Relaxed structures from a DFT study of a free-standing (010) film of 6 cation layers cut from monoclinic (P21/c) ZrO2; with 2 H2O taken up on each face per 27 Å² cell

They can include metastable forms, forms that only their symmetry keeps from distorting, and reference structures, such as a clean host or a free molecule. Many lattices were held, and may come from another functional. Learned potentials proposed many of the starting structures, and made any amorphous part.

A film (8 H, 28 O and 12 Zr atoms), relaxed in r2SCAN+rVV10:
48
Lattice="5.1297 0 0 0.84 5.2242 0 0 0 32.4" pbc="T T F"
H 0.889 0.648 6.999
O 0.443 0.781 7.841
H 3.996 2.057 7.94
H 3.863 0.246 8.027
O 3.28 2.571 8.348
H 1.293 4.163 8.303
O 3.048 0.016 8.516
O 0.916 3.453 8.85
Zr 1.719 1.518 9.367
Zr 4.251 3.715 9.927
O 5.065 1.752 10.453
O 2.268 0.09 10.914
O 2.719 2.694 11.012
O 5.433 4.364 11.484
Zr 3.902 1.094 12.04
Zr 2.077 4.132 12.501
O 0.512 0.862 13.101
O 3.241 2.512 13.532
O 3.653 5.127 13.623
O 0.944 3.473 14.081
Zr 1.668 1.518 14.674
Zr 4.308 3.708 15.107
O 5.033 1.755 15.712
O 2.317 0.102 16.155
O 2.737 2.714 16.244
O 5.453 4.367 16.688
Zr 3.888 1.096 17.292
Zr 2.088 4.131 17.725
O 0.524 0.861 18.318
O 3.233 2.515 18.776
O 3.661 5.124 18.868
O 0.932 3.475 19.298
Zr 1.657 1.52 19.898
Zr 4.322 3.707 20.359
O 5.013 1.752 20.915
O 2.299 0.082 21.387
O 2.688 2.703 21.485
O 5.485 4.364 21.947
Zr 3.831 1.103 22.472
Zr 2.139 4.131 23.033
O 0.496 0.842 23.549
O 3.467 2.629 23.883
H 0.873 1.551 24.097
O 3.701 5.184 24.051
H 4.282 2.859 24.372
H 4.416 4.67 24.459
O 0.863 3.395 24.558
H 1.309 3.263 25.401
